First-principles data

Crystal; Space group; System; Method; γ_surf [J m-2]
(310)-oriented monoclinic Sn₆As₄OS surface; Pm; -; r2SCAN; 0.37
(101̄)-oriented monoclinic Y₃BiS₆ surface; P2₁/m; -; r2SCAN; 0.47
(001)-oriented monoclinic NaBi₃O₈ surface; C2/m; -; r2SCAN+rVV10; 0.93
(010)-oriented β′-molybdenum trioxide surface; -; -; r2SCAN+U; 0.30
(001)-oriented orthorhombic HfZnSi surface; Pnma; -; r2SCAN; 1.65
(110)-oriented tetragonal Ba₃SnO₅ surface; P4/mmm; -; r2SCAN; 0.77
(101̄7)-oriented rhombohedral NaLiTlMgSbSe₄ surface; R3m; -; r2SCAN; 0.29
Gd3HfO5N; Cmc21; (110) surface; r2SCAN; 1.11
(001)-oriented triclinic Mo₉O₂₃F₈ surface; P1; -; r2SCAN+U+rVV10; 0.10
(010)-oriented monoclinic Ta₄NbRe₅ surface; Pm; -; r2SCAN; 3.05
(001)-oriented tetragonal BaHfSbP surface; P4/nmm; -; r2SCAN+rVV10; 0.42
(303̄2)-oriented Fe2P-type Pd₂Ge surface; -; -; r2SCAN; 1.33